DFT results

* SiCl4 adsorption complex on clean Pt(111), molecularly adsorbed at 0.94 per nm²: r2SCAN+rVV10 (remark: partly dissociated, with a bond stretched by over 18%; at best metastable, as a reacted form is lower in r2SCAN+rVV10) shortest bond length between an Cl atom of the adsorbate and an Pt atom of the surface 2.37 Å, shortest bond length between an Si atom of the adsorbate and an Pt atom of the surface 2.28 Å, largest adsorption-induced change in Si-Cl bond length 0.397 Å